Simulation summary

- Ag1 F4 Y1 (Pnma): r2SCAN meta-GGA depth of the self-trapped hole's level 3.14 eV, hole self-trapping energy 1.44 eV
- La5 Li1 N10 O1 Si4 (P1): r2SCAN meta-GGA depth of the self-trapped hole's level 0.69 eV, hole self-trapping energy 0.14 eV
- Zn₂SiO₄ (zinc silicate) (Pbca): r2SCAN meta-GGA depth of the self-trapped hole's level 1.75 eV, hole self-trapping energy 0.60 eV
- SF₆ (sulphur hexafluoride) (P-3m1): r²SCAN+rVV10 depth of the self-trapped hole's level 3.36 eV, hole self-trapping energy 1.02 eV, hole hopping barrier 0.60 eV
- α-gallium(III) oxide (R-3c): r2SCAN meta-GGA depth of the self-trapped hole's level 1.80 eV, hole self-trapping energy 0.56 eV
- Cl8 Ge1 H8 S8 Zn7 (P1): r2SCAN meta-GGA depth of the self-trapped hole's level 2.50 eV, hole self-trapping energy 1.13 eV
- Li7 O6 Ta1 (R3): r2SCAN meta-GGA depth of the self-trapped hole's level 2.44 eV, hole self-trapping energy 0.92 eV
- Dy10 O34 Si9 Ti1 (Cm): r2SCAN meta-GGA depth of the self-trapped hole's level 3.93 eV, hole self-trapping energy 2.34 eV
- K2 N2 O5 (P-1): r2SCAN meta-GGA depth of the self-trapped hole's level 3.00 eV, hole self-trapping energy 1.44 eV
- NaCaHO (P4/nmm): r²SCAN+rVV10 depth of the self-trapped hole's level 3.87 eV, hole self-trapping energy 0.48 eV
- B1 Be6 N4 O4 P1 (P-42m): r²SCAN+rVV10 depth of the self-trapped hole's level 0.96 eV, hole self-trapping energy 0.28 eV
- Sc2IF5 (Cmmm): r2SCAN meta-GGA depth of the self-trapped hole's level 1.63 eV, hole self-trapping energy 0.51 eV, hole hopping barrier 0.06 eV